dissociative electron ionisation of an isolated POCl molecule into PCl⁺, atomic oxygen and 2 outgoing electrons by CCSD(T)//ωB97X-D3(BJ) (remark: not checked against measurements) → thermochemical onset at 0 K 15.67 eV
gas-phase dissociative ionization e⁻ + IrCp(C2H4)(CO) → IrCp(C2H4)⁺ + CO + 2 e⁻ by B2GP-PLYP-D3(BJ)//ωB97X-D3(BJ) (remark: not checked against measurements) → thermochemical onset at 0 K 9.70 eV
gas-phase dissociative electron attachment e⁻ + RhMe2 → RhMe + CH3⁻ by CCSD(T)//ωB97X-D3(BJ) (remark: not checked against measurements; a ground state's spin is unsure) → thermochemical onset at 0 K 2.36 eV
gas-phase dissociative ionization e⁻ + HfCp2(OMe) → HfCp2⁺ + OCH3 + 2 e⁻ by r²SCAN-D4//ωB97X-D3(BJ) (remark: not checked against measurements) → thermochemical onset at 0 K 10.26 eV
dissociative ionization of gaseous W(CO)₂(PH₃) to W(CO)(PH₃)⁺ + CO + 2e⁻ by electron impact by r²SCAN-D4//ωB97X-D3(BJ) (remark: not checked against measurements) → thermochemical onset at 0 K 9.53 eV
gas-phase dissociative ionization e⁻ + HiPr-amd → (CH3)2CHNC(CH3)NH⁺ (rearranged) + iPr + 2 e⁻, parent molecule: N,N'-diisopropylacetamidine by ωB97M-V//ωB97X-D3(BJ) → thermochemical onset at 0 K 9.02 eV
gas-phase dissociative ionization e⁻ + Co(acac) → Co + acac⁺ (rearranged) + 2 e⁻, acac: acetylacetonato by PBE0-D3(BJ)//ωB97X-D3(BJ) (remark: not checked against measurements) → thermochemical onset at 0 K 12.03 eV
the gas-phase dissociative ionization e⁻ + HfH2Cl2 → HfH2Cl + Cl⁺ + 2 e⁻ by r²SCAN-D4//ωB97X-D3(BJ) (remark: not checked against measurements) → thermochemical onset at 0 K 18.57 eV
O⁻ production by DEA to gas-phase GeOBr₂ with GeBr₂ as the neutral fragment by PBE0-D3(BJ)//ωB97X-D3(BJ) (remark: not checked against measurements) → thermochemical onset at 0 K 1.89 eV
dissociative ionization of gaseous IrO₂Cl₂ into IrO₂Cl + Cl⁺ + 2 e⁻ by electron impact by r²SCAN-D4//ωB97X-D3(BJ) (remark: not checked against measurements) → thermochemical onset at 0 K 14.73 eV
gas-phase ion-pair formation e⁻ + i-C3F7I → CF3CICF3⁺ + F⁻ + e⁻, parent molecule: heptafluoro-2-iodopropane by PBE0-D3(BJ)//ωB97X-D3(BJ) (remark: not checked against measurements) → thermochemical onset at 0 K 10.34 eV
gas-phase ion-pair formation e⁻ + In(OMe) → In⁺ + OCH3⁻ + e⁻ by PBE0-D3(BJ)//ωB97X-D3(BJ) (remark: not checked against measurements) → thermochemical onset at 0 K 7.68 eV